DFT results

ZrGeTe (I4/mmm)
functional: DFT (r2SCAN)
modulus of rigidity (G): 52 GPa
Young's modulus E: 131 GPa

La2(CN2)3 (R-3c)
functional: r²SCAN+rVV10
modulus of rigidity (G): 11.9 GPa
Young's modulus E: 33.7 GPa

LuBeGe (P6₃/mmc)
functional: DFT (r2SCAN)
modulus of rigidity (G): 88 GPa
Young's modulus E: 204 GPa

LiGdSi (P-62m)
functional: DFT (PBE)
modulus of rigidity (G): 43 GPa
Young's modulus E: 104 GPa